compound  symmetry  functional  distance to the convex hull [meV per atom]
BrCaNpO2  P21/m, no. 11  r²SCAN  26
PbCrOsO6  P312  r²SCAN  53